Calculated properties

Hf4Ni2Ga5 in P2/m / DFT (r2SCAN) / 5d-projected electron count per Hf site in the occupied bands 3.1 / barycentre of the filled part of the Hf 5d band referenced to the Fermi energy -2.58 eV / 3d-projected electron count per Ni site in the occupied bands 8.8 / barycentre of the filled part of the Ni 3d band referenced to the Fermi energy -2.65 eV / 4s-projected electron count per Ga site in the occupied bands 1.1 / barycentre of the filled part of the Ga 4s band referenced to the Fermi energy -6.82 eV
Ti3Ir2CuGaAl2 in Amm2 / DFT (r2SCAN) / 3d-projected electron count per Ti site in the occupied bands 2.9 / barycentre of the filled part of the Ti 3d band referenced to the Fermi energy -2.46 eV / 5d-projected electron count per Ir site in the occupied bands 8.0 / barycentre of the filled part of the Ir 5d band referenced to the Fermi energy -3.65 eV / 3d-projected electron count per Cu site in the occupied bands 9.7 / barycentre of the filled part of the Cu 3d band referenced to the Fermi energy -4.30 eV
AgUVO6 in P2_1/c / DFT (r2SCAN) / elastic tensor component C44 41.4 GPa / elastic tensor component C55 17.4 GPa / elastic tensor component C66 13.1 GPa / elastic tensor component C15 -22.3 GPa / elastic tensor component C25 -16.8 GPa / elastic tensor component C35 -24.8 GPa
manganese(III) fluoride in P4_2/mnm / r2SCAN+U / largest sphere-integrated spin magnetic moment 3.30 μB / energy of the lowest competing magnetic order relative to the lowest altermagnetic order -53 meV per magnetic atom; vs measured: MnF3 (monoclinic, C2/c): ordered moment = 4 μB (for Mn, 4.2 K)
boron monosulfide in R3m / r2SCAN+rVV10 / elastic tensor component C11 332 GPa / elastic tensor component C12 41.8 GPa / elastic tensor component C13 6.6 GPa / elastic tensor component C33 36.2 GPa / elastic tensor component C44 10.0 GPa / elastic tensor component C14 2.5 GPa
RbHP2O6 in C2/c / DFT (r2SCAN) / E(VB) − E(VB−1) 0.01 eV
Cs2Zn3Se4 in Ibam / r2SCAN+rVV10 / effective mass of holes in the b direction 1.6 mₑ / effective mass of holes in the a direction 1.6 mₑ / hole effective mass along c 2.4 mₑ
Rb2TcCl5F in I4mm / r2SCAN+rVV10 / conduction-band effective mass parallel to the ab plane 20 mₑ